Compound, Space group, System, Method, Remark, Highest-frequency Γ mode without LO–TO splitting [cm⁻¹]
rhombohedral NaLaO2, No. 166, in the LaCuO2 lattice, PET-OMAD-S (machine-learned potential), without LO-TO splitting, 672